{"formula": "F in place of one Ni atom 0.2 Å below the Al/Ni-terminated NiAl(110) surface", "case": "F relaxes off the site", "xc": "rev-vdW-DF2", "remark": "this method missed its lab check on pure metals", "substitution energy (F taken from gaseous HF minus ½ H2, Ni returned to ferromagnetic solid Ni) [eV]": -0.55, "segregation energy (from the like site 4.2 Å deep, negative if this site is favored) [eV]": -2.17}
{"formula": "amorphous Si₃N₄ with 4.3×10¹⁴ cm⁻² NH₂ and 4.3×10¹⁴ cm⁻² NH", "case": "reaction [C4H7O2]* + HfCl4 → Cl* + [C4H7O2]HfCl3 at a full inhibitor layer of butanoic acid (bound by nPrCOOH + NH2* → C4H7O2* + NH3; 4.3 per nm²), less one molecule per cell,, 1.16 nm² supercell", "xc": "r2SCAN+rVV10", "remark": "an unconfirmed saddle; one patch of a glass that a learned potential made; the slab has a lower form", "reacting Hf-O distance at the transition state [Å]": 2.30, "reacting Cl-Si distance at the transition state [Å]": 2.73, "reacting Hf-Cl distance at the transition state [Å]": 2.45, "reacting O-Si distance at the transition state [Å]": 2.17}